Calculated properties

Si(100)-(2×1):F with F–Si–Si–F dimers, Zr atom (bonded to 3 N and 5 C, and to F of the surface) of intact adsorbed ZrCp(NMe2)3, coverage 0.85 per nm²; r²SCAN+rVV10 (remark: at best metastable, as a reacted form is lower); shortest bond length Zr-N 2.06 Å; longest bond length Zr-N 2.39 Å; shortest bond length Zr-C 2.50 Å; longest bond length Zr-C 2.58 Å; bond length Zr-F (to the surface) 2.29 Å; height above the adsorbate-free surface's top heavy atom 2.2 Å